r²SCAN run on SrMg2I6 [P-31m] finished: net spin moment = 0.00 μB per atom
r2SCAN+rVV10 run on MgIn2SnN4 [I-4] finished: net spin moment = 0.00 μB per atom
r²SCAN run on tetragonal Ca3V2H4Si2O8 [I-42d] finished: net spin moment = 0.00 μB per atom
r2SCANh run on inverse perovskite Ca3SnO finished: net spin moment = 0.00 μB per atom
r2SCANh run on tetragonal beta-Bi2O3 finished: net spin moment = 0.00 μB per atom
HSE06 run on triclinic SrHPO4 [P-1] finished: net spin moment = 0.00 μB per atom
r2SCAN+rVV10 run on tetragonal Hf4PdCu [P4/mmm] finished: net spin moment = 0.00 μB per atom
r2SCAN+U run on monoclinic CaMnP4O12 [C2/c] finished: net spin moment = 0.00 μB per atom